{"formula": "aluminum phosphide (110)/copper indium sulfide (110) junction", "xc": "r²SCAN+rVV10 with HSE06 band edges", "valence offset (film less substrate) [eV]": -0.424, "conduction offset (film less substrate) [eV]": 0.653}
{"formula": "Pna21 ZnCl2(010) on F-43m InP(110)", "xc": "r²SCAN+rVV10", "work of separation [J/m²]": 0.724, "shortest distance across [Å]": 2.28, "interface dipole [eV]": 1.06}